First-principles data

| Formula | Space group | Case | Functional | Remark | Result |
|---|---|---|---|---|---|
| Y₂ScInN₄ | Pmm2, orthorhombic | nitrogen-site phosphorus (PN) (next to 3 In, 2 Sc and 1 Y), 1 out of 16 | PET-MAD-S 1.6 (machine-learned potential) | - | substitution energy 1.82 eV |
| SrCa₂Zn₉ | R3̄m, rhombohedral | - | PET-OMat-S (machine-learned potential) | - | elastic constant C44 24.04 GPa; Poisson's ratio (Hill average) 0.302; longitudinal speed of sound in a polycrystal 3.854 km/s; transverse speed of sound in a polycrystal 2.052 km/s; elastic Debye temperature 252.5 K |
| Co2AgAl | P-6m2 | (11-20) surface, 6.7 Å film | PBEsol | - | work function 4.28 eV |
| InGa3N4 | I-42m | (100) surface, 11.6 Å film | r²SCAN | - | ionization potential 4.53 eV |
| W₃MoCr₂ | P4/mmm, tetragonal | (110) slab, 4.3-Å-thick slab | r²SCAN | - | density of states within about 0.2 eV of the Fermi level 1.133 states/eV per atom |
| RuN₂ | Pnnm, orthorhombic | ruthenium-site copper (CuRu), 1 out of 8 | r²SCAN | - | density of states within about 0.4 eV of the Fermi level 0.407 states/eV per atom |
| Au₅Zn₂Al₂ | C2/m, monoclinic | (010) slab, 6.5-Å-thick slab | GAM | - | density of states within about 0.2 eV of the Fermi level 0.365 states/eV per atom |
| Cu₂Ni₃Sn₂ | Cm, monoclinic | - | r²SCAN | - | density of states within about 0.2 eV of the Fermi level 0.614 states/eV per atom |
| MgCdZnO3 | P2/m | neutral Mg-on-Zn antisite (site 1 of 2), 24-atom cell | B1WC | - | theoretical widest gap near the Fermi level 1.986 eV; theoretical gap between filled and empty levels 1.986 eV |
| BaAuSbTe3 | P21/m | (010) surface, 4.4 Å film | HSEsol | - | theoretical smallest direct gap 1.445 eV |
| VNi₅ | Cmmm, orthorhombic | - | HSE06 | - | density of states within about 0.4 eV of the Fermi level 0.614 states/eV per atom |
| Pd₂Si | P31m, trigonal | silicon-site sodium (NaSi) (site 2 of 2), 1 out of 9 | r²SCAN | - | lattice constant a 6.570 Å; lattice constant c 3.480 Å; mean distance from the doped site to its 9 nearest neighbours 2.803 Å; change in volume per atom 2.378 % |
| PtTe | R3̄m, rhombohedral | tellurium-site germanium (GeTe), 1 out of 14 | rMS-RPBEl | - | density of states within about 0.4 eV of the Fermi level 0.432 states/eV per atom |
| In₂GaB₇N₁₀ | P1, triclinic | - | MS0 | doubtful: it includes the strain energy of another functional's geometry | energy of mixing from InGa4N5 and InB4N5 in the Cm structure 58.41 meV/atom |
| SrCoSeO₆ | P312, trigonal | neutral lithium interstitial (Liᵢ), pure-element reservoirs, 27-atom supercell | PBEsol | - | formation energy -3.22 eV |
| Fe₆IrGa | R3̄m, rhombohedral | gallium-site mercury (HgGa), 1 out of 4 | r²SCAN | - | density of states within about 0.4 eV of the Fermi level 0.495 states/eV per atom; spin polarisation near the Fermi level -26.38 %; net spin moment of the cell 67.98 μB; largest spin moment on one atom 2.921 μB |
| Hf₂MoPd | Fm3̄m, cubic | (110) slab, 4.6-Å-thick slab | r²SCAN | - | surface energy 2.04 J/m2 |
| CaAg₂SnS₄ | I4̄2m, tetragonal | neutral sulfur antisite on the tin site (SSn), supercell of 32 atoms | HSE06 | - | theoretical widest gap near the Fermi level 1.229 eV; theoretical gap between filled and empty levels 1.229 eV |
| V₄Pd | Fmmm, orthorhombic | (010) slab, 6.4-Å-thick slab | r²SCAN+D3(BJ)-ATM | - | density of states within about 0.2 eV of the Fermi level 1.042 states/eV per atom |
| Ba4CaTe5 | - | (11-20) film, about 10 Å thick ({110} on the underlying cubic axes) | HSE06 | - | theoretical band gap 2.24 eV |
| MgMn₅O₈ | I4̄m2, tetragonal | manganese-site iron (FeMn) (site 1 of 2), 1 out of 10 | HSE06 | not the ground state; doubtful | theoretical widest gap near the Fermi level 1.616 eV |
| Sn₈GeSi₇ | P4̄, tetragonal | - | HSE06 | - | theoretical widest gap near the Fermi level 0.639 eV; theoretical gap between filled and empty levels 0.639 eV |
| NiAu₄ | I4/m, tetragonal | - | mBEEF | - | density of states within about 0.2 eV of the Fermi level 0.491 states/eV per atom |
| MnS₆F₂ | C2/m, monoclinic | 2D form, 2-layer stack | r²SCAN+D3(BJ) | not the ground state | cleavage energy 0.41 J/m2 |